Simulation summary

SrNiBr6 (space group R-3m) by HSE06 (remark: doubtful: it relaxed to a cell whose proportions differ from the given one's by over 8%) -> calculated band gap 0.97 eV
ordered Al$_{0.75}$In$_{0.25}$As (space group P-43m), P = 6 GPa by BLYP -> calculated band gap 1.46 eV
InTaO$_{4}$ (space group Cmmm) by LDA -> calculated band gap 2.52 eV
Ta$_{3}$In (space group P4/mmm) by HSE06 -> calculated band gap 0.00 eV
Cd2Zn2S3Se (space group Pmm2) by HSE06 -> calculated band gap 2.23 eV
HgSb$_{2}$S$_{4}$ (space group C2/m) by PBEsol -> calculated band gap 0.94 eV
SnPtS2Te2 (space group P2/m), -1.2% uniaxial strain along [100] by HSE12s -> calculated band gap 0.53 eV
ScTa$_{2}$Ru$_{3}$ (space group P4/mmm) by HISS -> calculated band gap 0.00 eV
NaRb$_{2}$TlBr$_{6}$ (space group R-3), lattice fixed to that of NaRb$_{2}$TlCl$_{6}$ by DD-PBE0 -> calculated band gap 3.39 eV
Ca2CdO3 (space group Immm) by mBJ -> calculated band gap 3.97 eV
Al$_{7}$N$_{2}$P$_{5}$ (space group R3m), lattice fixed to that of Ga$_{7}$N$_{2}$P$_{5}$ by HISS -> calculated band gap 1.52 eV
Pb$_{3}$ZnSeTe$_{3}$ (space group Pm), lattice fixed to that of Hg$_{3}$ZnSeTe$_{3}$ by BEEF-vdW -> calculated band gap 0.00 eV
ScInZr$_{2}$O$_{4}$ (space group Cmmm) by HISS -> calculated band gap 0.00 eV
NbRh$_{3}$Ge$_{2}$ (space group P4/mmm) by HSE06 -> calculated band gap 0.00 eV
ordered In$_{0.8}$Al$_{0.2}$As (space group R3m) by HSE06 -> calculated band gap 0.71 eV
BaZnTe2O7 (space group Ama2), -2% biaxial strain in the (001) plane by DD-r2SCANH -> calculated band gap 4.82 eV
Ge$_{3}$Ga$_{3}$Sb$_{3}$SeS$_{2}$ (space group P31m), [11-20] axis strained by +2%, remaining dimensions unchanged by HSE06+D3(BJ) -> calculated band gap 0.71 eV
ZrSn$_{2}$S$_{3}$Se$_{3}$ (space group P3m1), biaxial ε$_{∥}$ = -0.5%, (0001) plane by TASK -> calculated band gap 1.12 eV
TlNbOBr4 (space group C2), at 1 GPa by HSE06 -> calculated band gap 1.66 eV
TiAl (space group Pm-3m), lattice fixed to that of FeAl by HSEsol -> calculated band gap 0.00 eV [measured: unstrained TiAl (phase not stated): band gap = 0 eV (metallic, no gap)]
Cd$_{6}$HgS$_{6}$Se (space group R3m) by HSE06 -> calculated band gap 1.31 eV
Ca$_{4}$TiN$_{4}$ (space group P-1) by r2SCAN -> calculated band gap 1.94 eV
Sr$_{3}$OSe$_{2}$ (space group P-3m1), lattice fixed to that of Sr$_{3}$OS$_{2}$ by r2SCAN -> calculated band gap 2.31 eV
Ba2SrO3 (space group Cmcm), at 1.5 GPa by DD-RSH-CAM -> calculated band gap 5.28 eV
CaRhCoP2 (space group I-4m2), +1.5% shear strain between [110] and [001] by HSE06 -> calculated band gap 0.00 eV
TaMn$_{4}$Ru (space group F-43m), biaxial ε$_{∥}$ = +1%, (111) plane by HSE06 -> calculated band gap 0.00 eV
RbAgSe (space group P4/nmm), lattice fixed to that of RbNaSe by PBEsol -> calculated band gap 0.41 eV
BAl$_{3}$P$_{3}$As (space group Pm) by HSE06 -> calculated band gap 1.41 eV
RuNi$_{2}$Ag (space group R-3m) by r2SCAN -> calculated band gap 0.00 eV
ScGaCO (space group R-3m), on the lattice of ScAlCO by sX-LDA -> calculated band gap 1.14 eV
Zr$_{6}$NiGa$_{2}$ (space group P-62m), P = 6 GPa by HSE06 -> calculated band gap 0.00 eV
Sc$_{3}$BiAs$_{4}$O$_{16}$ (space group P2) by HSE06 -> calculated band gap 4.95 eV